PW91 gives ScGa3Al2N6 (P3m1) (remark: doubtful: it includes the strain energy of another functional's geometry) a heat of formation of -0.9 eV/atom.

GGA-PBE predicts that HfSO5 (Pnma) has a heat of formation of -2.3 eV/atom.

SCAN predicts that CdZnCl2Br2 (Cm) (remark: doubtful: it includes the strain energy of another functional's geometry) has a heat of formation of -1.2 eV/atom.

PET-OMat-S+D3(BJ) (machine-learned potential) predicts that WMoS2Se2 (Cm) has a heat of formation of -0.8 eV/atom.

PET-OMAD-S (machine-learned potential) gives InSn (C2/m) (remark: doubtful) a heat of formation of 0.0 eV/atom.

Measurements on MgHg2 (I4/mmm) find a formation enthalpy of -60.5 kJ/mol (298 K, Knudsen effusion mass spectrometry). GGA-PBE gives MgHg2 (I4/mmm) a heat of formation of -0.1 eV/atom.

GGA-PBEsol gives YAgTe2 (P-42_1m) a heat of formation of -0.9 eV/atom.

SevenNet-l3i5 (machine-learned potential) gives Fe3Rh3Si2Ge (P-6) a heat of formation of -0.4 eV/atom.

r2SCAN meta-GGA predicts that a 2D slab of PtP2SnSe6 (C2) (1 ML) (remark: doubtful: it includes the strain energy of another functional's geometry) has a heat of formation of -0.2 eV/atom.

r2SCAN meta-GGA predicts that HfZrSi2O8 (I-4m2) (remark: doubtful: it includes the strain energy of another functional's geometry) has a heat of formation of -3.5 eV/atom.

DFT-LDA predicts that MgCd2HgSe4 (Pmm2) has a heat of formation of -0.6 eV/atom.

PET-OMat-S (machine-learned potential) gives FeCo4 (Immm) a heat of formation of 0.0 eV/atom.

r2SCAN+D3(BJ) gives Na4TiSnO6 (C2) (remark: doubtful: it includes the strain energy of another functional's geometry) a heat of formation of -2.3 eV/atom.

GGA-PBEsol predicts that LaLuO3 (P3m1) (remark: doubtful: it includes the strain energy of another functional's geometry) has a heat of formation of -3.4 eV/atom.

PET-MAD-S 1.6 (machine-learned potential) predicts that In3GaAs2Sb2 (P3m1) has a heat of formation of -0.3 eV/atom.

SevenNet-l3i5 (machine-learned potential) gives Hf2ZrSnO8 (I-42m) a heat of formation of -3.0 eV/atom.